Calculated properties

formula  system  functional  remark  result
a 4-layer stack of WS2 in AbA CaC AcA CbC stacking  sites lettered from the bottom, anions in capitals  rev-vdW-DF2 with spin-orbit coupling  not checked against measurements  valence band maximum at the Γ point with respect to the top-surface vacuum level -5.429 eV; VBM weight on layer 1 from the bottom 12 %; VBM weight on layer 2 from the bottom 38 %; VBM weight on layer 3 from the bottom 38 %; VBM weight on layer 4 from the bottom 12 %; CBM at 0.53 of Γ→K vs. vacuum (top surface) -4.382 eV
5-layer stack of WSe2 in AbA BcB CbC BaB AbA stacking  sites labeled bottom to top, uppercase for anions and lowercase for cations  rev-vdW-DF2  not checked against measurements  VBM relative to the vacuum level above -5.122 eV; vacuum-aligned CBM (top-side vacuum reference) -4.087 eV